First-principles data

Within optB88-vdW, La3YLu2Sb3Bi3 [Cm] (remark: doubtful: it includes the strain energy of another functional's geometry) is found to have a ΔH_mix relative to LaYSbBi (R3m) and LaLuSbBi (R3m) of 0.770 meV/atom.
Within TM, La3Y2LuSb3Bi3 [Cm] (remark: doubtful: it includes the strain energy of another functional's geometry) is found to have a ΔH_mix relative to LaYSbBi (R3m) and LaLuSbBi (R3m) of 0.933 meV/atom.